According to binary-encounter-Bethe (BEB) theory on Hartree-Fock orbitals with an ωB97M-V threshold, gaseous SnMe(SiH3) (name: methyl(silyl)tin) (remark: not checked against measurements) has a maximum of the total ionization cross section σ_ion(E) for electron collisions of 12.4 Å² and a peak position of the electron-impact ionization cross section of 56 eV. According to rev-vdW-DF2, MoO2(NH3)Br* on the Mo/N-terminated β-Mo2N(001) surface has a Bader charge on the adsorbate (net) of -1.02 e, an adsorption-induced work function change at a coverage of one adsorbate per 1.08 nm² of -0.46 eV and a highest adsorbate normal-mode frequency (harmonic approximation) of 3432 cm⁻¹. At the transition-state theory on RPBE with r²SCAN+rVV10's prefactor level, the Ru monomer on Cu(111) with a quarter of the first-layer atoms replaced by Ir (remark: not checked against measurements; the added element's arrangement is assumed) shows a single-path hopping rate in the most favourable direction at 25 °C of 54 s⁻¹, a single-path hopping rate in the most favourable direction at 100 °C of 7200 s⁻¹, a single-path hopping rate in the most favourable direction at 250 °C of 1.9e+06 s⁻¹ and a single-path hopping rate in the most favourable direction at 400 °C of 4.1e+07 s⁻¹. At the r²SCAN+rVV10//rev-vdW-DF2 level, AlH3F* + TiF3* -> TiHF3* + AlH2F* on γ-TiAl(110) with Al termination (remark: this method puts whole depositions too far uphill; a bond is so stretched that an adsorbate may be little more than its pieces; the energy of spin polarization is rev-vdW-DF2's; the slab's lower magnetic state isn't used) shows a reaction energy with each species adsorbed separately of -0.30 eV. According to ωB97M-V//ωB97X-D3(BJ), gaseous MoH(CO) (name: carbonylhydridomolybdenum) (remark: a ground state's spin is unsure) has a Mo 4d component of the MO hosting the attached electron after geometry relaxation of the anion of 44 %, a C 2p component of the MO hosting the attached electron after geometry relaxation of the anion of 33 %, an O 2p component of the MO hosting the attached electron after geometry relaxation of the anion of 20 % and an RMS radius of the excess-electron orbital in the relaxed anion of 1.7 angstrom. At the DFT-PBEsol level, a 4-atom Bi cluster on Si(100)-(2×1), with one H on each dimer atom (lowest form found, unreacted with the surface) (remark: the same calculation in r2SCAN+rVV10 missed its lab check; a cluster changed between flat and heaped in this method; the flat form isn't level) shows a binding energy per atom relative to free atoms (positive = bound) of 2.45 eV and a ΔE of fission into supported clusters of size 2 and 2 of 3.16 eV. At the LAK level, interstitial H in a stack of amorphous ZrO2 between TiN(001) electrodes with 5.2 more O per nm² (2.0 Å from the electrode's outer plane at interface 1, 8.6×10¹³ per cm²) (remark: one site in one model; not checked against measurements) shows a defect formation energy for electrons exchanged with the electrode Fermi level, with respect to H2 molecules of 0.20 eV. According to LC-ωPBE-D3(BJ)/SMD//B3LYP-D4, the aqueous reaction in which the HO2⁻ anion oxidizes the silicon–germanium bond of the SiGe model cluster SiH(GeH3)(SiH3)-GeH3 (stepwise oxidation mechanism, 3 additional explicit waters, etchant concentration 1 mol/L) (remark: this method missed its lab check; ωB97M-V's barriers for Ge and SiGe are far above those from measured etch rates) has a free energy of activation ΔG_act (25 °C, max. rise from reactants or any prior minimum) of 77.6 kJ mol⁻¹ and a log10 of the reaction rate per bond in 1/s from the Eyring equation at 25 °C with 1 M etchant of -0.8. At the DFT-r2SCAN level, a Zn atom (bonded to 4 O; 2.97 Å from the defect) at interstitial H (charge -1; as a hydroxyl; nearest metals Zn at 2.4 Å, Zn at 2.5 Å, Zn at 2.6 Å, Ga at 2.6 Å and Zn at 3.0 Å) in a-In–Ga–Zn–O with cation ratio In:Ga:Zn = 1:3:6 (remark: such values missed their lab check; a learned potential made the glass; metals trap two of the electrons, and in HSE06 such forms are almost never as stable as charge +1; includes a lasting rearrangement of the glass) shows a ⁶⁷Zn quadrupole coupling constant (C_Q) of 21.9 MHz and an asymmetry parameter of the nuclear quadrupole interaction of 0.25. At the RPBE on r²SCAN geometries level, C interstitial at the (112) coherent twin boundary in Nb [#229] (after shear displacement parallel to the boundary plane, starting from the ideal structure) (remark: not checked against measurements; may be too low, as whole planes slid; may not be converged with the cell's size) shows a defect–fault interaction energy at the energetically preferred fault site, negative if attractive of -0.006 eV. At the r²SCAN+rVV10 level, GeH4 adsorbed on bare Ir(111) (coverage 0.98 per nm², reacted: split into GeH (on Ir) and 3 × H (on Ir), 3 Ge-H bonds opened) shows a min. d(Ge–Ir), adsorbate Ge to surface Ir of 2.38 angstrom and a min. d(H–Ir), adsorbate H to surface Ir of 1.59 angstrom. At the harmonic transition-state theory on r²SCAN+rVV10//rev-vdW-DF2 level, the decomposition of chemisorbed or physisorbed CH2CHCH to surface-bound CH2CCH and H on Al/Rh-terminated RhAl(110) (remark: the same calculation in rev-vdW-DF2 missed its lab check on barriers) shows a decadic logarithm of the forward rate coefficient in s⁻¹ at 200 °C of 5.4, a decadic logarithm of the forward rate coefficient in s⁻¹ at 300 °C of 6.7, a decadic logarithm of the forward rate coefficient in s⁻¹ at 400 °C of 7.6 and a log10 of the reverse rate constant in s⁻¹ at 300 °C, per site at unit coverages of 1.0. At the harmonic transition-state theory on RPBE//rev-vdW-DF2 level, the reaction Ru(dmbd)(CO)* → Ru(CO)* + dmbd* on Ru(10-15) (dmbd: 2,3-dimethylbutadiene) (remark: the saddle has no imaginary mode on a rigid slab; the barrier may be too low, as DFT didn't follow the whole path) shows a decadic logarithm of the forward rate coefficient in s⁻¹ at 200 °C of 9.2, a decadic logarithm of the forward rate coefficient in s⁻¹ at 300 °C of 9.9, a decadic logarithm of the forward rate coefficient in s⁻¹ at 400 °C of 10.4 and a log10 of the reverse rate constant in s⁻¹ at 300 °C, per site at unit coverages of 4.8. At the r²SCAN on r²SCAN+rVV10 geometries level, Y impurity replacing Hf at the 180° DW on (010) in the polar o-phase (Pca2_1) of HfO2 (with the tetragonal pattern reversed and the polar layers in register, which is locally Pbca, charge -1, defect at (0, 0, 0) of the non-polar parent's cell, one defect per 53 Å² of wall, wall moving with oxygen staying in its cation tetrahedron) (remark: not checked against measurements; uncorrected for its images' field, which can attract the wall) shows a ΔE‡ of the domain-wall step through the defect, easier direction of 1.924 eV, an activation energy of the single wall step that crosses the defect, taken in the harder direction of 1.958 eV, an overall energy barrier for the domain wall to pass the defect, easier direction of 2.244 eV and an Ea for domain-wall motion past the defect (overall, hard direction) of 2.285 eV. At the r²SCAN+rVV10 level, one ruthenium atom on a suspended hexagonal BN single layer containing a double vacancy (adsorption site, 70-atom periodic sheet) shows an E_HOMO vs. vacuum level on the side with the atom of -4.72 eV and a LUMO energy referenced to vacuum at the atom-bearing face of -3.38 eV. At the LC-ωPBE-D3(BJ)/SMD//B3LYP-D4 level, the aqueous cleavage of the Si-H bond of Si(OSiH3)3-H (a cluster model of silicon's native oxide) by HF with acetic acid (associative route in 1 M pre-associated etchant with 3 extra explicit solvent waters) (remark: this method missed its lab check; the change with temperature is unreliable) shows a log10 of the Eyring rate constant per bond (s⁻¹) at 80 °C and 1 M preassociated etchant of -1.1. At the HISS level, oxygen vacancy near the interface of silicon (001) with HfO2 (defect 1.1 Å deep in amorphous HfO2 from its interface (no. 1) with the top surface of (001)-oriented Si, at a site with bonds to 2 Hf and 1 Si) (remark: one site in one model; shallow levels aren't counted) shows an equilibrium charge state for any Fermi level position in the Si gap of 0.00 e. At the ωB97M-V//ωB97X-D3(BJ) level, the gas-phase DI channel e⁻ + OsO2 → 2e⁻ + OsO⁺ + O (remark: not checked against measurements; a ground state's spin is unsure) shows a thermochemical threshold at 0 K of 15.24 eV. According to optB88-vdW//rev-vdW-DF2, the splitting of CH2C(CH2)NCH* into CH2C(CH2)N* and CH* on the CoSi2(111) surface with silicon as the outermost layer (remark: the same calculation in rev-vdW-DF2 missed its lab check) has an Ea from the adsorbed reactant of 0.89 eV. According to r²SCAN-D4//PBE0-D3(BJ), the gas-phase reaction InMe2Ph → InMe2 + Ph (remark: not checked against measurements) has a bond dissociation enthalpy at 298 K of 279.0 kJ mol⁻¹. According to DFT-r2SCAN, Zn at the coincidence-site interface joining Mo(001) to TiN(001) (solute coverage 1 atom per 0.79 nm², 8:9 coincidence cell, 45° rotation, TiN strained -0.7% and -0.7%) (remark: not checked against measurements; an idealized interface, with no sites tried inside the TiN) has a surface segregation energy E_seg^surf relative to substitution in bulk Mo, solute on the TiN fracture surface (negative if bound) of 0.72 eV. According to CCSD(T)//ωB97X-D3(BJ), the gas-phase formation of Rh(NH2NH)F5 and HF from RhF6 and N2H4 by protonolysis (remark: the same calculation in ωB97M-V missed its lab check on transition metals' reaction enthalpies; a species has a lower, rearranged form; a species is a high-lying quartet, not what would really form) has a H(products) − H(reactants) at 298 K of -301.2 kJ mol⁻¹. According to ωB97X-D3(BJ), gaseous ZrCl4(thf)⁺ (doublet, cation of: tetrachloro(tetrahydrofuran)zirconium) has a length of the shortest bond between central Zr and ligand Cl of 2.285 angstrom, a largest Zr–Cl separation between centre and ligand of 2.470 angstrom, a distance between Zr and O of 2.121 angstrom, a minimum Cl-Zr-Cl angle of 63 degrees, a ∠(Cl–Zr–Cl)_max of 122 degrees and a smallest Cl–Zr–O bond angle of 85 degrees. At the PBEsol on rescaled r²SCAN geometries level, a freestanding 0.76 nm (100) film of Rh [#225] (slab of 4 atomic layers, ordered H adlayer (6.9 atoms/nm²) on the top surface) (remark: functionals differ widely on its moments) shows a largest atomic moment, m_max of 0.00 Bohr magnetons.